First-principles data

| crystal | system | functional | remark | result |
|---|---|---|---|---|
| gaseous ZrCl4(PH3) | name: tetrachloro(phosphine)zirconium | G0W0@ωB97X-D3(BJ)//ωB97X-D3(BJ) | not checked against measurements | negative of the energy of occupied level 7 relative to vacuum, counted from the highest, degenerate levels grouped 13.7 eV; negative of the energy of occupied level 8 relative to vacuum, counted from the highest, degenerate levels grouped 15.3 eV; negative of the energy of occupied level 9 relative to vacuum, counted from the highest, degenerate levels grouped 22.3 eV; negative of the energy of occupied level 10 relative to vacuum, counted from the highest, degenerate levels grouped 24.2 eV; negative of the energy of occupied level 11 relative to vacuum, counted from the highest, degenerate levels grouped 24.6 eV; negative of the energy of occupied level 12 relative to vacuum, counted from the highest, degenerate levels grouped 38.6 eV |
| *Mo(CO)5 → *Mo(CO)4 + *CO on the Si-terminated (110) facet of Mo5Si3 | - | harmonic transition-state theory on optB88-vdW//rev-vdW-DF2 | the same calculation in rev-vdW-DF2 missed its lab check on barriers | log10 of the reverse reaction rate per site in s⁻¹ at unit coverages and 300 °C 2.0 |
| non-crystalline SiO2 with 1 mol of OH per 6 mol of Si (simulation cell Si36O75H6) | reaction Si-O + CH3OH → Si-OCH3 + H-O of one molecule with one Si-O bond, for one 1.63 Å Si–O bond chosen for its low-energy transition state, attacked Si coordinated by 4 O, leaving O by 2 Si, Si–O–Si angle 136° | rev-vdW-DF2 on r²SCAN+rVV10 geometries | the same calculation in r2SCAN+rVV10 missed its lab check on reaction energies; the glass is a bond-switching model | Δ_rE relative to the infinitely separated molecule and glass, negative if exoergic 0.01 eV |
| GaAs | v_Ga-Sn_Ga associate, overall spin moment 1 μB when the defect charge is -1, 0 μB when it is -2 | HISS | such barriers missed their lab check, and real ones can be far lower | Marcus barrier for electron capture in charge state -1 0.45 eV; nonradiative hole capture barrier in the Marcus approximation, charge state -2 before capture 0.14 eV |
| unsaturated bond on a Ge atom bonded to three other Ge atoms, close to the interface of HfO2 on Ge(001) | 0.6 Å into the Ge from interface 1, the upper (001) face of Ge against HfO2, total charge +1, reaction: Ge-H → bare Ge + H in a nearby bond | HISS | one path at one site in one model; an end point may not be fully relaxed; may include a change elsewhere in the stack; not checked against measurements | ΔE_FS vs. neutral passivated site and a hole at the Ge valence band maximum 1.34 eV |
| amorphous oxide of In and Zn in the atomic ratio 5:1 | O atom (bonded to 2 In and 2 Zn; 3.76 Å from the defect) at an O vacancy holding two H (charge +2; as one H on metal and a hydroxyl; the missing O was bonded to 3 In; nearest metals In at 2.0 Å, In at 2.1 Å, In at 2.3 Å, Zn at 3.4 Å and In at 3.6 Å) | DFT-r2SCAN | not checked against measurements; a learned potential made the glass; without the cell's charged background, about 0.2 eV higher per unit of positive charge; with the core hole its sign may differ | initial-state chemical shift of the O 1s binding energy from its mean in the defect-free film 0.06 eV; initial-state oxygen 1s core-electron binding energy minus that of the same atom without the defect 0.22 eV |
| single Co adatom on Ru(0001) with Ag in a quarter of its top layer | - | r²SCAN+rVV10 | not checked against measurements; the slab's magnetism may be an artefact; the added element's arrangement is assumed | lowest hopping diffusion barrier 0.750 eV |
| SiH2(NEt2)2 adsorbed on hydroxylated β-Ga2O3(010), with 5.8 terminal OH and 5.8 bridging OH per nm² | adsorbed without dissociation, 0.49/nm² | r²SCAN+rVV10 | at best metastable, as a reacted form is lower in r2SCAN+rVV10 | shortest bond from adsorbate H to surface Ga 2.22 Å; shortest H-bond distance r(H···N), surface O-H donor 2.05 Å; largest change in Si-H bond length on adsorption 0.027 Å; largest change in C-N bond length on adsorption 0.017 Å; largest change in Si-N bond length on adsorption -0.014 Å |